Computed values

Crystal  Space group  Method  Result
PdFe  R-3m  GGA-PBEsol  c-axis Drude plasma frequency 5.484 eV; bulk resistivity × MFP, c direction 12.56 10⁻¹⁶ Ω m²
fct PtFe  -  GGA-PBE  c-axis Drude plasma frequency 6.003 eV; bulk resistivity × MFP, directional mean 7.769 10⁻¹⁶ Ω m²; ab-plane ρ × λ 6.890 10⁻¹⁶ Ω m²; bulk resistivity × MFP, c direction 10.43 10⁻¹⁶ Ω m²